Simulation summary

Task: estimate the optB88-vdW on rev-vdW-DF2 geometries result for an ordered monolayer of the carboxylic acid C9H18O2 (R-COOH → RCOO* + H*, R = octyl, H* on a surface anion) on bare monoclinic HfO2(-111) (remark: this kind of calculation missed its lab check).
Answer: coverage Γ with the lowest energy per adsorbed molecule (2.29 or 4.58) 2.29 molecules/nm²

Q: What does rev-vdW-DF2 give for an adlayer of HCOO on Ni(111) (0.85 nm² cell) (remark: not checked against measurements; the surface itself rearranges; at best metastable in rev-vdW-DF2; a forced packing, past saturation)?
A: The integral formation energy per adsorbate at 11.8 nm⁻² coverage, vs. H2O(g), CH4(g) and H2(g) is 2.29 eV.